Relaxed structures from a DFT study of interstitial O near the interface of SiO2 on GaN(1-100)

They can include metastable forms and reference structures, such as a clean host or a free molecule. Learned potentials proposed many of the starting structures, and made any amorphous part.

A periodic cell (Ga80H4N80O70Si35), relaxed in r2SCAN:
269
Lattice="12.7344 0 0 0 10.3688 0 -0.7418 0.9081 25.2844" pbc="T T T"
N 10.905 4.732 0.39
Ga 10.918 2.76 0.58
Ga 10.942 7.967 0.643
Ga 1.396 8.072 0.626
N 10.86 9.921 0.647
N 1.476 10.061 0.605
Ga 1.417 2.823 0.685
N 7.721 4.636 0.691
N 1.41 4.775 0.667
N 4.589 4.871 0.66
Ga 7.746 8.047 0.679
Ga 4.605 2.911 0.807
Ga 4.559 8.094 0.817
N 4.633 10.044 0.827
Ga 7.742 2.726 0.938
N 7.708 10.017 0.894
Ga 12.53 0.265 1.494
Ga 9.35 5.388 1.527
Ga 12.49 5.448 1.457
N 12.521 2.214 1.565
Ga 2.975 5.505 1.605
N 9.348 7.336 1.608
N 12.548 7.399 1.588
Ga 9.356 0.238 1.719
Ga 2.998 0.309 1.695
N 9.418 2.182 1.712
N 2.993 2.258 1.683
Ga 6.189 5.452 1.663
N 2.927 7.447 1.678
N 6.175 7.396 1.681
Ga 6.161 0.292 1.835
N 6.126 2.23 1.831
N 12.513 4.803 3.335
Ga 12.519 2.841 3.406
N 2.98 4.827 3.436
N 9.358 4.792 3.399
Ga 9.359 7.989 3.446
Ga 12.535 8.025 3.419
N 12.537 9.989 3.369
Ga 9.384 2.841 3.509
Ga 2.977 2.872 3.503
N 6.168 4.818 3.495
Ga 2.95 8.045 3.503
Ga 6.174 8.019 3.518
N 9.361 9.946 3.517
N 2.978 10 3.499
Ga 6.163 2.87 3.606
N 6.162 9.967 3.607
Ga 1.356 5.442 4.329
Ga 10.952 5.433 4.329
Ga 7.784 0.243 4.45
Ga 10.972 0.238 4.373
Ga 1.361 0.264 4.366
N 1.364 2.219 4.37
N 7.79 2.201 4.44
N 10.97 2.193 4.4
Ga 7.787 5.437 4.382
Ga 4.559 5.457 4.394
N 1.36 7.393 4.399
N 4.554 7.402 4.41
N 7.78 7.38 4.408
N 10.959 7.382 4.371
Ga 4.553 0.263 4.455
N 4.549 2.216 4.451
Ga 1.369 2.841 6.209
Ga 10.947 2.835 6.226
N 1.368 4.796 6.177
N 4.572 4.801 6.228
N 7.781 4.79 6.218
N 10.939 4.789 6.178
Ga 1.373 8.024 6.231
Ga 4.563 8.025 6.25
Ga 7.78 8.018 6.243
Ga 10.954 8.017 6.211
N 1.376 9.98 6.205
N 10.958 9.97 6.213
Ga 4.564 2.848 6.268
Ga 7.783 2.838 6.265
N 4.559 9.975 6.27
N 7.776 9.969 6.271
N -0.209 2.193 7.143
N 2.958 2.197 7.133
Ga 2.959 5.434 7.115
Ga 6.184 5.43 7.131
Ga 9.37 5.424 7.147
Ga 12.516 5.427 7.122
N 6.171 7.38 7.135
Ga -0.199 10.609 7.149
N 6.177 2.199 7.153
N 9.369 2.195 7.181
N -0.205 7.378 7.163
N 2.962 7.385 7.161
N 9.378 7.377 7.155
Ga 2.956 10.613 7.153
Ga 6.167 10.612 7.156
Ga 9.378 10.608 7.16
N 2.962 4.788 8.946
Ga -0.224 2.826 8.97
Ga 2.965 2.831 8.956
Ga 6.183 2.835 8.982
Ga 9.357 2.83 9.023
N -0.234 4.78 8.957
N 6.196 4.786 8.965
N 9.366 4.78 8.988
Ga -0.199 8.013 9.003
Ga 2.964 8.018 9.007
Ga 6.178 8.016 8.966
Ga 9.39 8.013 8.992
N -0.198 9.961 8.98
N 2.965 9.963 8.982
N 6.167 9.965 8.979
N 9.372 9.968 8.992
N 1.373 2.162 9.841
N 4.575 2.176 9.843
Ga 4.58 5.428 9.83
N 10.945 2.19 9.947
Ga 1.357 5.434 9.856
Ga 7.784 5.401 9.926
N 4.582 7.379 9.889
N 7.78 7.356 9.859
Ga 1.387 10.575 9.931
Ga 4.562 10.591 9.892
Ga 7.758 10.617 9.881
Ga 10.964 10.598 9.922
N 7.753 2.205 9.952
Ga 10.937 5.407 9.95
N 1.375 7.381 9.964
N 10.97 7.362 9.961
Ga 1.363 2.829 11.624
Ga 4.566 2.821 11.645
N 4.596 4.772 11.628
Ga 7.806 8.022 11.649
N 1.326 4.78 11.653
Ga 4.632 8.037 11.717
N 10.977 9.938 11.738
N 4.552 9.966 11.72
N 7.749 9.969 11.685
Ga 7.725 2.831 11.813
Ga 10.953 2.836 11.787
N 7.799 4.773 11.786
N 10.914 4.784 11.804
Ga 1.349 8.002 11.844
Ga 10.999 7.987 11.807
N 1.399 9.936 11.765
N 2.954 2.244 12.519
Ga 2.97 5.34 12.514
N -0.161 2.128 12.641
Ga 6.153 5.379 12.63
N 3.034 7.289 12.59
N 6.253 7.339 12.606
Ga 9.354 10.568 12.61
N 6.097 2.142 12.72
N 9.345 2.136 12.65
Ga -0.197 5.37 12.737
N 9.355 7.397 12.656
Ga -0.185 10.518 12.737
Ga 6.152 10.55 12.663
Ga 9.351 5.415 12.821
Ga 2.979 10.603 12.751
N -0.184 7.314 12.95
H 9.37 2.42 13.632
O 2.906 7.844 13.938
Si 2.897 2.934 14.147
O 2.869 4.533 14.108
O 6.031 4.428 14.172
Si 6.43 7.985 14.248
O 6.141 9.553 14.192
O 9.278 9.744 14.207
Si 0.04 2.775 14.262
Si 5.768 2.861 14.321
O -0.206 4.357 14.254
Si 9.295 8.147 14.265
O -0.195 9.603 14.329
H 2.991 10.385 14.254
O 9.401 4.963 14.597
Si 12.253 8.054 14.674
O 1.526 2.367 14.797
O 4.271 2.447 14.823
O 7.885 7.603 14.876
O 5.327 7.096 15.022
O 10.67 7.66 14.96
O 11.682 1.935 15.107
Si 3.81 7.535 15.282
O 6.661 2.136 15.421
O 3.869 8.968 16.025
O 3.107 6.384 16.133
Si 9.324 4.682 16.183
Si 11.39 2.311 16.649
O 10.399 3.557 16.637
O 7.882 4.082 16.593
Si 7.28 2.617 16.826
O 8.325 1.424 17.038
Si -0.004 7.697 17.127
O 9.558 5.894 17.225
O 0.054 2.737 17.337
O 10.811 1.045 17.482
O 0.488 9.211 17.469
Si 3.901 9.217 17.616
Si 2.704 6.46 17.695
O 1.095 6.631 17.711
O 2.813 10.371 17.938
O 11.401 7.431 18.034
O 6.331 2.714 18.113
Si 9.355 1.087 18.198
O 3.487 7.771 18.259
O 5.318 9.627 18.268
O 3.232 5.16 18.466
Si 10.086 6.629 18.558
Si 1.37 9.979 18.58
Si 0.363 2.468 18.901
O 8.946 10.09 18.883
O 8.892 7.582 19.092
O 0.624 0.9 19.152
O 9.338 2.288 19.29
O 1.625 3.314 19.324
O 4.175 2.827 19.4
Si 3.05 3.956 19.531
Si 5.744 2.528 19.595
O 11.862 2.976 19.785
O 1.695 8.974 19.785
O 10.424 5.716 19.889
Si 8.536 8.922 19.903
Si 5.615 9.837 19.866
O 5.956 1.023 20.133
O 6.947 8.989 20.261
Si 10.487 2.452 20.426
O 6.42 3.501 20.706
O 4.258 9.439 20.683
O 3.118 7.112 20.942
Si 2.82 8.687 20.903
O 10.767 0.973 20.991
O 3.125 4.517 21.033
O 8.121 5.482 21.115
O 5.404 5.86 21.245
O 9.452 9.069 21.242
Si 9.722 5.192 21.27
O 9.972 3.594 21.436
Si 6.673 4.873 21.519
Si 3.812 5.841 21.607
O 12.054 9.04 21.771
Si 10.699 9.947 21.808
O 2.037 9.107 22.234
O 10.332 5.839 22.663
Si 0.548 9.307 22.827
O 6.715 4.724 23.14
O 0.317 10.903 23.128
O 3.452 5.808 23.19
O 10.543 10.438 23.333
O 2.641 0.922 23.842
O 8.224 11.082 23.816
O 8.268 6.647 23.945
O 5.438 11.109 23.881
Si 9.876 6.508 24.079
O 5.63 6.848 24.133
Si 6.902 5.884 24.245
O 0.486 8.446 24.188
Si 9.757 1.067 24.289
Si 1.108 1.319 24.265
O 10.111 2.63 24.35
O 0.8 2.882 24.366
Si 4.044 6.661 24.408
O 10.436 7.965 24.357
Si 6.871 1.209 24.537
Si 4.041 1.335 24.5
O 4.086 2.932 24.546
O 3.481 8.142 24.535
H 7.039 8.768 24.455
O 6.963 2.783 24.651
H 0.706 6.023 24.985

A periodic cell (Ga160H8N160O141Si70), relaxed in HSE06:
539
Lattice="12.7344 10.3688 0 -12.7344 10.3688 0 -0.7418 0.9081 25.2844" pbc="T T T"
N -1.838 4.707 0.417
N -1.837 15.08 0.419
Ga -1.827 2.734 0.596
N 4.576 4.841 0.633
Ga 1.399 8.058 0.607
N -11.266 10.037 0.616
N 1.467 10.049 0.607
Ga -1.825 13.106 0.596
Ga 1.387 18.417 0.64
Ga 1.406 2.796 0.686
N -5.018 4.617 0.712
N 1.399 4.75 0.669
Ga -1.795 7.942 0.651
Ga -4.992 8.025 0.697
Ga 7.735 8.024 0.696
N -1.877 9.897 0.655
N 10.853 9.897 0.651
Ga 1.408 13.177 0.699
N -5.02 14.985 0.7
N 1.401 15.128 0.685
N 4.584 15.217 0.678
Ga -1.804 18.312 0.659
Ga -8.181 8.07 0.828
Ga 4.553 8.063 0.806
N -8.109 10.021 0.834
N 4.625 10.019 0.834
Ga -8.138 13.253 0.804
Ga 4.598 13.258 0.822
N -5.031 9.995 0.905
N 7.698 9.993 0.909
Ga -5 13.071 0.936
Ga 7.734 13.072 0.948
Ga -0.214 0.244 1.5
Ga -3.39 5.369 1.545
Ga -0.248 5.429 1.468
Ga -0.21 10.616 1.501
Ga -3.397 15.738 1.541
Ga -0.253 15.8 1.475
N -0.221 2.193 1.574
Ga 2.97 5.485 1.594
N -3.385 7.317 1.622
N -0.178 7.382 1.585
N -0.221 12.565 1.577
Ga 2.968 15.857 1.615
N -3.398 17.686 1.624
N -0.196 17.75 1.603
Ga -6.552 5.434 1.675
Ga 6.171 5.43 1.653
N -6.566 7.378 1.692
N 2.922 7.427 1.674
N 6.159 7.373 1.688
Ga -3.383 10.588 1.723
Ga 9.348 10.587 1.724
Ga -9.744 10.658 1.697
Ga 2.99 10.658 1.697
N -3.328 12.532 1.721
N 9.408 12.531 1.727
N -9.75 12.607 1.684
N 2.985 12.608 1.692
N 2.921 17.797 1.688
Ga -6.581 10.644 1.836
Ga 6.15 10.641 1.842
N -6.617 12.581 1.831
N 6.119 12.579 1.842
N -0.226 4.791 3.346
N -0.233 15.157 3.35
Ga -0.222 2.828 3.413
N -3.38 4.778 3.416
N 2.972 4.815 3.433
Ga -0.198 8.009 3.421
N -0.204 9.974 3.375
Ga -0.225 13.195 3.416
N -3.391 15.147 3.412
N 2.97 15.18 3.447
Ga -0.212 18.381 3.429
N -0.209 20.346 3.377
Ga -3.36 2.826 3.52
Ga 2.968 2.859 3.502
Ga -9.793 8.031 3.509
Ga -6.568 8.006 3.525
Ga -3.376 7.975 3.459
Ga 2.944 8.027 3.502
Ga 6.157 8.001 3.524
Ga 9.343 7.974 3.46
N -3.38 9.932 3.522
N 9.35 9.932 3.524
N -9.767 9.988 3.503
N 2.968 9.984 3.502
Ga -3.363 13.194 3.516
Ga 2.968 13.225 3.51
N -6.582 15.174 3.492
N 6.161 15.172 3.506
N -6.582 9.955 3.608
N 6.15 9.95 3.613
Ga -6.583 13.226 3.604
Ga 6.154 13.223 3.614
Ga -1.784 5.421 4.343
Ga 1.354 5.431 4.338
Ga -1.796 15.79 4.338
Ga 1.347 15.799 4.337
N -1.77 2.184 4.409
N 1.358 2.211 4.376
Ga -4.955 5.424 4.391
Ga 4.548 5.445 4.4
N -8.189 7.39 4.413
N -4.961 7.368 4.411
N -1.772 7.371 4.383
N 1.358 7.382 4.411
N 4.54 7.389 4.425
N 7.76 7.368 4.419
Ga -11.383 10.623 4.368
Ga -4.96 10.601 4.449
Ga -1.769 10.592 4.378
Ga 1.355 10.618 4.371
Ga 10.96 10.596 4.378
N -1.775 12.549 4.404
N -4.958 12.559 4.443
N 1.356 12.574 4.376
N 7.781 12.556 4.448
Ga -4.967 15.793 4.388
Ga 4.551 15.813 4.4
N -1.789 17.739 4.379
N 1.351 17.75 4.403
Ga -8.191 10.622 4.454
Ga 4.542 10.616 4.46
Ga 7.771 10.597 4.454
N -8.195 12.576 4.454
N 4.54 12.57 4.457
Ga -1.793 2.83 6.234
Ga 1.363 2.838 6.215
N -4.963 4.782 6.226
N -1.793 4.786 6.195
N 1.365 4.793 6.189
N 4.558 4.797 6.237
Ga -8.183 8.018 6.248
Ga -4.964 8.011 6.243
Ga -1.775 8.006 6.228
Ga 1.373 8.015 6.248
N -11.371 9.976 6.206
N -1.783 9.96 6.218
N 1.369 9.97 6.21
N 10.945 9.965 6.217
Ga -1.799 13.195 6.229
Ga 1.36 13.199 6.213
N -4.978 15.154 6.227
N -1.811 15.15 6.185
N 1.356 15.156 6.183
N 4.562 15.16 6.233
Ga -1.796 18.379 6.215
Ga 1.361 18.388 6.231
Ga 4.546 8.015 6.267
Ga 7.753 8.008 6.256
N -8.188 9.969 6.267
N -4.972 9.962 6.269
N 4.547 9.965 6.274
N 7.759 9.96 6.276
Ga -8.182 13.213 6.269
Ga -4.968 13.201 6.266
Ga 4.554 13.207 6.271
Ga 7.771 13.197 6.269
Ga -3.372 5.418 7.149
Ga -0.215 5.424 7.144
Ga 2.951 5.431 7.136
N -6.575 7.374 7.134
N -3.364 7.37 7.149
Ga -9.789 10.612 7.15
N -9.785 12.567 7.141
N -0.22 12.552 7.142
N 2.949 12.558 7.136
Ga -6.572 15.795 7.15
Ga -3.384 15.787 7.147
Ga -0.232 15.79 7.122
Ga 2.948 15.796 7.115
Ga 6.173 15.792 7.133
Ga -0.211 20.978 7.147
N -0.215 2.194 7.151
N -0.197 7.376 7.198
N 2.953 7.383 7.2
N 6.146 7.376 7.168
Ga -6.582 10.609 7.151
Ga -3.369 10.602 7.152
Ga -0.206 10.598 7.151
Ga 2.948 10.603 7.16
Ga 6.151 10.601 7.163
Ga 9.361 10.603 7.157
N -6.573 12.566 7.158
N -3.38 12.558 7.177
N 6.165 12.559 7.158
N 9.36 12.559 7.182
N -3.376 17.74 7.152
N -0.218 17.742 7.16
N 2.95 17.749 7.158
N 2.949 15.15 8.944
Ga -0.225 2.835 8.978
N -3.377 4.779 8.991
N -0.22 4.791 8.988
N 2.955 4.796 8.969
Ga -6.577 8.014 8.961
Ga -3.36 8.011 8.979
Ga 6.143 8.009 9.008
N -9.783 9.967 8.975
N -6.588 9.964 8.97
N -3.38 9.966 8.982
N -0.205 9.955 8.983
N 2.957 9.96 8.988
N 6.147 9.959 8.985
N 9.351 9.968 8.987
Ga -9.775 13.207 8.964
Ga -6.571 13.208 8.988
Ga -3.395 13.198 9.015
Ga -0.233 13.191 8.965
Ga 2.957 13.191 8.957
Ga 6.169 13.198 8.984
Ga 9.345 13.197 9.02
N -3.392 15.147 8.988
N -0.248 15.146 8.957
N -6.567 15.161 8.989
N 6.182 15.15 8.967
Ga -3.373 18.38 8.983
Ga -0.215 18.384 8.996
Ga 2.95 18.389 8.999
N -0.212 20.334 8.976
Ga -0.179 8.008 9.051
Ga 2.958 8.016 9.057
N -4.971 7.354 9.844
N 1.362 12.526 9.838
N 4.565 12.539 9.85
Ga 1.345 15.8 9.847
Ga 4.565 15.794 9.826
N -1.799 2.197 9.94
N 1.368 2.181 9.854
Ga -4.964 5.4 9.921
Ga -1.804 5.406 9.949
Ga 1.37 5.45 9.907
Ga 4.558 5.436 9.878
N -8.174 7.376 9.888
N -1.779 7.36 9.943
N 7.762 7.354 9.864
Ga -11.359 10.588 9.918
Ga -8.187 10.597 9.887
Ga -4.998 10.619 9.863
Ga -1.787 10.601 9.901
Ga 1.379 10.565 9.929
Ga 4.551 10.58 9.906
Ga 7.739 10.616 9.878
Ga 10.945 10.604 9.906
N -8.171 12.555 9.86
N -4.997 12.575 9.945
N -1.804 12.561 9.933
Ga -4.97 15.77 9.935
Ga -1.817 15.775 9.94
N -1.789 17.73 9.938
N 1.362 17.748 9.95
N 4.551 7.388 9.985
N 7.741 12.574 9.95
N 1.401 7.396 10.078
Ga 1.377 2.86 11.639
Ga -4.962 8.028 11.63
Ga 1.353 13.207 11.613
Ga 4.561 13.192 11.647
N 4.578 15.141 11.622
N 1.315 15.155 11.646
N 1.362 4.825 11.713
N 4.562 4.795 11.679
Ga -8.132 8.032 11.718
Ga 7.777 8.025 11.651
N -11.354 9.931 11.737
N -1.783 9.946 11.714
N 10.949 9.944 11.718
N -8.199 9.958 11.703
N -5.014 9.973 11.661
N 4.531 9.962 11.734
N 7.726 9.971 11.678
Ga -8.185 13.205 11.667
Ga -1.792 2.841 11.779
N -4.948 4.775 11.782
N -1.83 4.79 11.803
Ga -1.771 7.998 11.762
N 1.391 9.934 11.761
Ga -5.025 13.197 11.808
Ga -1.799 13.211 11.769
Ga 7.714 13.199 11.811
N -4.952 15.138 11.794
N -1.844 15.157 11.793
Ga -1.783 18.363 11.768
Ga 1.338 18.371 11.818
Ga 4.579 8.023 11.852
Ga 1.417 8.012 12.014
N -9.786 12.58 12.516
N 2.943 12.624 12.513
Ga 2.956 15.711 12.513
N -0.164 2.138 12.617
N -6.507 7.335 12.586
N 6.255 7.327 12.615
N -3.411 7.418 12.629
Ga -6.605 10.544 12.649
Ga -3.409 10.577 12.573
Ga 9.332 10.571 12.596
N -3.4 12.508 12.629
N -0.174 12.503 12.614
N 9.337 12.507 12.639
Ga 6.136 15.746 12.619
N 3.005 17.661 12.618
N -3.41 17.772 12.649
Ga -0.211 5.363 12.743
Ga 2.984 5.403 12.652
Ga -0.206 10.537 12.69
Ga 6.139 10.54 12.67
Ga -9.773 10.582 12.724
Ga 2.96 10.633 12.725
N -6.643 12.504 12.724
N 6.09 12.505 12.726
Ga -6.588 15.737 12.655
Ga -0.218 15.732 12.715
Ga -0.2 20.901 12.689
Ga -3.398 5.437 12.807
Ga -3.401 15.79 12.824
N -0.237 7.318 12.9
N -0.228 17.685 12.871
N 3.109 7.362 13.105
H -3.373 12.776 13.613
H 9.366 12.781 13.621
O 2.861 18.142 13.967
O 2.884 4.435 14.147
Si 2.884 13.307 14.142
O 2.866 14.902 14.106
Si 0.042 2.76 14.245
O -0.183 4.339 14.245
Si -6.353 7.974 14.228
Si -3.506 8.182 14.23
O -6.645 9.537 14.168
O 6.115 9.53 14.19
O -3.552 9.774 14.171
O 9.203 9.752 14.19
H -9.77 10.323 14.227
H 2.888 10.308 14.209
Si 0.028 13.14 14.237
Si -9.837 13.219 14.156
O -0.224 14.715 14.223
O -6.732 14.766 14.184
O 6 14.791 14.153
Si 6.392 7.961 14.26
O -0.221 9.604 14.262
Si -6.972 13.199 14.335
Si 5.751 13.228 14.32
Si -3.482 18.528 14.257
O -0.219 19.971 14.261
Si -0.581 8.068 14.506
Si -0.531 18.425 14.504
O -3.313 5.043 14.59
O -3.352 15.365 14.608
O 1.51 2.297 14.783
O -8.458 12.723 14.818
O 1.512 12.736 14.775
O 4.253 12.798 14.809
O 5.225 7.079 14.949
Si 3.646 7.474 14.884
O -4.895 7.611 14.851
O 7.852 7.6 14.889
O -2.126 7.744 14.918
O -2.083 18.083 14.912
O -7.447 7.066 14.986
O -1.078 1.945 15.069
O -1.057 12.286 15.071
Si -8.955 7.505 15.308
O -6.067 12.511 15.448
O 6.634 12.545 15.451
O 3.69 8.908 15.679
O 2.859 6.441 15.837
O 0.156 7.382 15.758
O 0.221 17.764 15.777
O -8.828 8.937 16.042
Si -3.413 4.731 16.163
Si -3.411 15.05 16.185
O 3.106 16.755 16.224
O 7.865 14.524 16.531
Si -1.387 2.326 16.602
O -2.378 3.567 16.589
Si -1.36 12.657 16.609
O -2.368 13.882 16.585
O -4.856 14.466 16.609
Si 7.22 13.099 16.846
Si -5.454 13.001 16.852
O -4.419 11.807 17.089
O 8.193 11.88 17.184
O -0.004 2.75 17.306
O -3.169 5.899 17.253
Si 3.891 9.154 17.285
O 0.026 13.113 17.289
O -3.118 16.223 17.255
Si 0.087 7.571 17.378
O -1.921 11.387 17.438
O 10.737 11.427 17.385
Si 0.145 17.959 17.399
Si 2.781 6.405 17.467
O 0.392 9.143 17.6
Si -8.77 9.217 17.626
O 2.783 10.28 17.645
O 0.499 19.521 17.627
Si 2.846 16.819 17.817
O 1.24 6.572 17.923
O -9.881 10.357 17.906
O 3.623 7.698 17.96
O 5.279 9.624 17.999
O 1.256 16.969 18.048
O 3.407 5.083 18.147
O -6.402 13.104 18.135
O 6.23 13.358 18.082
O -1.264 7.267 18.185
Si -3.349 11.441 18.201
Si 9.34 11.476 18.198
O -1.243 17.674 18.152
O -9.115 7.784 18.317
O -7.374 9.664 18.296
Si 1.436 9.976 18.489
O 3.473 15.529 18.531
Si -2.646 6.556 18.626
Si -11.296 10.005 18.612
Si -2.6 16.925 18.608
Si 0.407 2.519 18.848
O 9.027 10.052 18.806
Si 0.428 12.866 18.83
O -3.738 10.062 18.872
O 1.668 3.42 19.137
O -3.804 7.554 19.148
O -12.015 11.336 19.112
O 0.8 11.322 19.063
O 1.658 13.802 19.149
O -3.772 17.909 19.111
O -3.306 12.626 19.306
O 9.423 12.631 19.327
Si 3.108 4.033 19.353
O -8.548 13.22 19.432
O 4.147 13.123 19.509
Si 3.09 14.326 19.543
Si 5.647 9.853 19.588
Si -6.985 12.899 19.615
Si 5.743 12.924 19.552
O 1.854 9.011 19.689
O -0.788 2.983 19.811
Si 8.563 8.915 19.83
O 6.097 11.384 19.82
O -0.776 13.31 19.786
O 1.796 19.428 19.845
O -2.348 5.616 19.934
Si -4.152 8.919 19.916
Si -7.08 9.842 19.896
O -2.282 16.012 19.934
O 6.947 8.973 20.029
O -6.772 11.401 20.158
O -5.737 9.008 20.274
Si -2.151 2.418 20.445
Si -2.148 12.787 20.43
O 4.331 9.595 20.515
O -6.287 13.837 20.735
O 3.107 4.725 20.801
Si 2.941 8.809 20.844
O -8.407 9.43 20.752
O 6.408 13.785 20.758
O 3.34 7.272 20.943
Si -9.852 8.695 20.965
O -1.866 11.311 20.986
O 10.883 11.303 20.975
O 3.058 14.885 21.049
O 3.167 17.485 20.976
O -4.615 5.367 21.167
O 5.479 5.836 21.233
O -3.234 9.077 21.247
O 9.424 9.112 21.204
O -4.558 15.768 21.162
Si -3.015 5.1 21.326
Si -2.962 15.491 21.319
O 5.391 16.14 21.268
O -2.695 3.518 21.489
Si 3.883 5.909 21.536
O -2.664 13.903 21.467
Si -6.021 15.2 21.545
Si 6.658 15.162 21.563
Si 3.801 16.178 21.629
O -0.625 9.029 21.774
Si -1.978 9.934 21.817
O -0.691 19.358 21.799
Si -2.028 20.294 21.798
O 2.101 9.208 22.152
O -10.688 9.06 22.282
O -2.416 5.775 22.706
O -2.379 16.153 22.713
Si 0.622 9.33 22.795
Si 0.546 19.627 22.847
O 3.487 5.798 23.113
O -12.421 10.852 23.149
O 0.332 10.91 23.12
O -6.011 15.066 23.165
O 6.7 15.061 23.186
O 3.449 16.147 23.212
O -2.18 10.43 23.335
O 10.517 10.431 23.313
O -4.51 11.048 23.834
O 8.211 11.05 23.836
O -7.301 11.078 23.897
O 5.429 11.088 23.897
O -10.101 11.268 23.853
O 2.635 11.289 23.863
O -4.469 6.623 23.97
O -4.46 16.987 23.96
Si -2.863 6.472 24.108
O 5.632 6.822 24.137
Si -2.855 16.846 24.109
O -7.109 6.825 24.153
O 0.579 8.463 24.151
O 0.478 18.774 24.209
Si -5.837 5.866 24.27
Si -2.979 11.41 24.297
Si 9.743 11.41 24.294
Si -11.634 11.652 24.275
Si 1.103 11.685 24.275
Si -5.829 16.233 24.258
O -2.643 2.602 24.372
O 0.786 2.844 24.373
Si 4.043 6.625 24.373
O -2.284 7.923 24.376
O -2.637 12.972 24.372
O 0.791 13.244 24.38
Si 4.041 17.002 24.426
O -2.305 18.305 24.38
O 3.483 8.103 24.527
H -5.699 8.744 24.467
H 7.027 8.743 24.465
Si -5.865 11.544 24.546
Si -8.698 11.675 24.507
Si 4.038 11.688 24.516
O -8.653 13.268 24.549
O -9.255 8.109 24.556
Si 6.862 11.547 24.553
O 4.09 13.28 24.565
O -5.778 13.116 24.658
O 6.959 13.118 24.67
H 0.69 5.993 24.988
H 0.694 16.375 25.006
